Calculated properties

We ran r2SCAN on PdAsS (P213) and found that its states at the Fermi level is 0.48 per eV per atom.
When Sc2Cu3Al5 (Cmc21) is calculated with r2SCAN, the states at the Fermi level is 0.37 per eV per atom.
We ran r2SCAN on Sc3As2 (Pnma) and found that its states at the Fermi level is 0.64 per eV per atom.
When Ti2Pd2Sn (R-3m) is calculated with r2SCAN, the states at the Fermi level is 0.47 per eV per atom.
We ran r2SCAN+rVV10 on La6GeAs3S2 (C2/m) and found that its states at the Fermi level is 0.22 per eV per atom.
When GdY2Mg3HgAl2 (Amm2) is calculated with r2SCAN, the states at the Fermi level is 0.44 per eV per atom.
We ran r2SCAN on MgPd7As2Te2 (I4/mmm) and found that its states at the Fermi level is 0.41 per eV per atom.
When CaNi4Cu (F-43m) is calculated with r2SCAN, the states at the Fermi level is 0.73 per eV per atom.
We ran r2SCAN on YPdSb2 (P4/nmm) and found that its states at the Fermi level is 0.54 per eV per atom.
We ran r2SCAN on MnFeCoSi (F-43m) and found that its states at the Fermi level is 0.65 per eV per atom.
We ran r2SCAN on Pt4Sb (Imma) and found that its states at the Fermi level is 0.50 per eV per atom.
When Y2Pt4GaGe3 (P-4m2) is calculated with r2SCAN, the states at the Fermi level is 0.49 per eV per atom.
When PtCu3Au2 (Cmmm) is calculated with r2SCAN, the states at the Fermi level is 0.28 per eV per atom.
We ran r2SCAN on Sc2BiS (R-3m) and found that its states at the Fermi level is 0.52 per eV per atom.
When ScPt5 (P-62m) is calculated with r2SCAN, the states at the Fermi level is 0.89 per eV per atom.
When Pd5Cu2Sn (I4/mmm) is calculated with r2SCAN, the states at the Fermi level is 0.39 per eV per atom.